Simulation summary

the Σ21 (111) twist grain boundary in diamond-cubic C was studied in PBEsol (remark: from thin grains and few k-points, so it can be tenths of an eV off), where its highest occupied level relative to the bulk valence band maximum equals -0.11 eV and its lowest unoccupied level with respect to the bulk conduction band bottom equals 0.17 eV.

Within r2SCAN, the Σ9 (771)/(-5-57)[1-10] asymmetric tilt grain boundary in diamond-cubic Si (remark: from thin grains and few k-points, so it can be tenths of an eV off; the two grains' band edges are offset, which narrows the gap; a lower structure may exist; may depend on the cell's size) is found to have a highest occupied level relative to the bulk valence band maximum of -0.09 eV and a lowest unoccupied level with respect to the bulk conduction band bottom of 0.03 eV.

the Σ29 (520)[001] symmetric tilt grain boundary in diamond-cubic Ge was studied in r2SCAN (remark: from thin grains and few k-points, so it can be tenths of an eV off; may depend on the cell's size), where its highest occupied level relative to the bulk valence band maximum equals -0.24 eV and its lowest unoccupied level with respect to the bulk conduction band bottom equals 0.14 eV.

the (111) twin boundary in monoclinic ZrO2 was studied in PBEsol (remark: from thin grains and few k-points, so it can be tenths of an eV off; the two grains' band edges are offset, which narrows the gap), where its highest occupied level relative to the bulk valence band maximum equals 0.19 eV and its lowest unoccupied level with respect to the bulk conduction band bottom equals 0.14 eV.

Within r2SCAN, the β-Ga2O3 twin boundary with twin plane (-201) (remark: from thin grains and few k-points, so it can be tenths of an eV off) is found to have a highest occupied level relative to the bulk valence band maximum of 0.09 eV and a lowest unoccupied level with respect to the bulk conduction band bottom of -0.02 eV.

Within r2SCAN, the Σ13 (431)[-111] symmetric tilt grain boundary in rock-salt MgO (remark: from thin grains and few k-points, so it can be tenths of an eV off) is found to have a highest occupied level relative to the bulk valence band maximum of 0.56 eV and a lowest unoccupied level with respect to the bulk conduction band bottom of -1.25 eV.

Within PBEsol, the (411) twin boundary in rutile SnO2 (remark: from thin grains and few k-points, so it can be tenths of an eV off; the two grains' band edges are offset, which narrows the gap; a lower structure may exist) is found to have a highest occupied level relative to the bulk valence band maximum of 0.38 eV and a lowest unoccupied level with respect to the bulk conduction band bottom of -0.03 eV.

Within r2SCAN, the (013) twin boundary in monoclinic HfO2 (remark: from thin grains and few k-points, so it can be tenths of an eV off; a lower structure may exist; may depend on the cell's size) is found to have a highest occupied level relative to the bulk valence band maximum of 0.27 eV and a lowest unoccupied level with respect to the bulk conduction band bottom of 0.00 eV.

the (10-14) twin boundary in corundum Al2O3 was studied in PBEsol (remark: from thin grains and few k-points, so it can be tenths of an eV off; the two grains' band edges are offset, which narrows the gap), where its highest occupied level relative to the bulk valence band maximum equals 0.12 eV and its lowest unoccupied level with respect to the bulk conduction band bottom equals -0.64 eV.

the (411) twin boundary in rutile TiO2 was studied in PBEsol (remark: from thin grains and few k-points, so it can be tenths of an eV off; the two grains' band edges are offset, which narrows the gap; may depend on the cell's size; a lower structure may exist; the boundary is a wide layer), where its highest occupied level relative to the bulk valence band maximum equals -0.23 eV and its lowest unoccupied level with respect to the bulk conduction band bottom equals 0.14 eV.